clean TiN(100), reaction C5H13O2Si* + H2O → C5H14O3Si + H* at a full inhibitor layer of trimethoxy(propyl)silane (bound by Si(nPr)(OMe)3 → SiC5H13O2* + CH3O*; 1.7 per nm²), 1.78 nm² surface unit cell, gas-phase pressure of 10 Pa by transition-state theory on optB88-vdW//r²SCAN+rVV10 (remark: r2SCAN+rVV10 missed its lab check on layers' densities and losses; its electronic state is in doubt; other bonds change too) -> log10 k$_{r}$ (reverse reaction, k$_{r}$ in s⁻¹) at 250 °C 2.7, Arrhenius activation energy for product desorption into the gas phase at 250 °C 1.19 eV, base-10 logarithm of the product desorption rate constant in s⁻¹ at 250 °C 9.7
clean W(110), reaction MoCl5 → MoCl4* + Cl* at a full inhibitor layer of aniline (bound by aniline → C6H6N* + ½ H2; 2.7 per nm²), 1.48 nm² surface unit cell, gas-phase pressure of 10 Pa by transition-state theory on rev-vdW-DF2//r²SCAN+rVV10 (remark: not checked against measurements; from a constrained structure, not a true saddle; its electronic state is in doubt; other bonds change too; the inhibitors move aside, over an unknown barrier; with estimated vibrations) -> log10 k$_{r}$ (reverse reaction, k$_{r}$ in s⁻¹) at 400 °C 12.3
clean Ru(0001), reaction Rh(acac)3 → C15H20O6Rh* + H* (by C-H scission; Rh(acac)3 = tris(acetylacetonato)rhodium), 1.57 nm² surface unit cell, gas-phase pressure of 10 Pa by transition-state theory on rev-vdW-DF2//r²SCAN+rVV10 (remark: this method missed its lab check on sticking probabilities; with estimated vibrations) -> log10 k$_{r}$ (reverse reaction, k$_{r}$ in s⁻¹) at 250 °C 5.2, log10 γ (γ = reaction probability per collision) at 250 °C 0.0